Simulation summary

Calculations on a neutral Mg vacancy (site 1 of 3) in tetragonal magnesium chromium nickel oxide (Mg$_{6}$CrNiO$_{8}$) [P4/mmm, no. 123] (32-atom simulation cell, with respect to the elemental phases) with r2SCAN yield an energy of formation of 3.28 eV.
Calculations on an As-on-Te substitution (next to 1 Be and 3 Zn) in trigonal beryllium mercury zinc telluride (Be$_{2}$HgZnTe$_{4}$) [P3m1, no. 156] (1 out of 16) with HSE06 (remark: doubtful: it includes the strain energy of another functional's geometry) yield a substitutional energy of 0.90 eV.
Calculations on a (100) slab of orthorhombic Pd-Sn compound Pd$_{4}$Sn [Fdd2, no. 43] (7.2 Å slab) with r2SCAN (remark: doubtful: the cells may differ in a second way, such as a distortion that only some of them made, so their differences needn't come from the stated change) yield a surface energy σ of 1.09 J/m^2.
With mBEEF, we obtain for a neutral Ta vacancy (site 1 of 2) in Ti3Ta2Nb2N7 [Cm] (42-atom cell) a density of states N(E) averaged over approximately E$_{F}$ ± 0.4 eV of 0.418 states/eV per atom.
With PBEsol, we obtain for a neutral N vacancy (site 2 of 4) in monoclinic CaN$_{4}$P$_{2}$ [Cc, no. 9] (28 atoms/cell) a M$_{tot}$ per cell of 1 μB and a highest spin magnetic moment among all atomic sites of 0.101 μB.
Calculations on orthorhombic titanium vanadium carbide (Ti$_{5}$VC$_{3}$) [Cmmm, no. 65] with r²SCAN+D3(BJ)-ATM yield a density of states N(E) averaged over approximately E$_{F}$ ± 0.4 eV of 0.587 states/eV per atom.
With PBEsol, we obtain for tetragonal V-Pd compound VPd [P4/nmm, no. 129] a density of states N(E) averaged over approximately E$_{F}$ ± 0.2 eV of 0.978 states/eV per atom.
Calculations on a (100) slab of tetragonal Co-Pt-Ni compound Co$_{2}$PtNi [I4/mmm, no. 139] (5.4 Å slab) with r²SCAN+rVV10 (remark: doubtful: it includes the strain energy of another functional's geometry) yield a surface energy σ of 2.66 J/m^2.
Calculations on a (110) slab of tetragonal Fe-Pd-Au compound Fe$_{2}$Pd$_{3}$Au [P4/mmm, no. 123] (5.8 Å slab) with HSE06 (remark: doubtful) yield a density of states N(E) averaged over approximately E$_{F}$ ± 0.2 eV of 0.293 states/eV per atom and a spin polarization near the Fermi level of -22.48 %.
Calculations on the (101) surface of Sr3Co2O4Cl2 [I4/mmm] (3.8 Å film) with r²SCAN+rVV10 yield a net magnetization of 0.55 μB per atom.
Calculations on a (110) slab of Hf-Zr-Ag compound HfZrAg$_{2}$ (thickness ≈ 7 Å, Lu substituted for the outermost Zr) with r2SCAN yield a density of states N(E) averaged over approximately E$_{F}$ ± 0.2 eV of 0.781 states/eV per atom.
With rev-vdW-DF2, we obtain for a two-dimensional (2D) nanosheet of monoclinic hafnium zirconium sulfide (HfZr$_{3}$S$_{8}$) [P2/m, no. 10] (2-layer-thick film) a VBM depth below vacuum of 6.58 eV.